Calculated properties

ErCoC2 (Amm2) by DFT (r2SCAN) -> mean interband ε2 from 800 to 2500 nm 16